Calculated properties

Within PET-OMat-S (machine-learned potential), the (110) face of CsRb$_{4}$Br$_{5}$ in I4/mmm (film 10.4 angstroms in thickness) is found to have a surface energy of 0.08 J/m². Within PET-OMat-S (machine-learned potential), the (100) face of Ni$_{2}$SeTe$_{2}$ in P$\bar{1}$ (film 10.9 angstroms in thickness) (remark: doubtful: the cells may differ in a second way, such as a distortion that only some of them made, so their differences needn't come from the stated change) is found to have a surface energy of 0.24 J/m². Within PET-OMAD-S (machine-learned potential), the (110) surface of Ba2Pt3 in Cmce (7.3 Å film) is found to have a surface energy of 0.92 J/m². The (110) face of LaGa$_{4}$Al in Cmcm (film 8.6 angstroms in thickness) was studied in SevenNet-0 (machine-learned potential), where its surface energy equals 0.61 J/m².